Within PBE, CdZnSnO4 (cadmium zinc tin oxide) in Pmma (biaxial ε∥ = -1.6%, (001) plane) (remark: doubtful) is found to have a hole conductivity effective mass (directional harmonic mean) of 3.008 m_0. Within PBEsol, LaCrGe2 (lanthanum chromium germanide) in Cmcm is found to have a lattice parameter a of 4.432 Å, a lattice constant b of 17.00 Å, a lattice parameter c of 4.401 Å, a ρ of 6.734 g/cm³, a mean nearest-neighbour distance of 2.662 Å and a shortest Cr nearest-neighbour distance of 2.448 Å.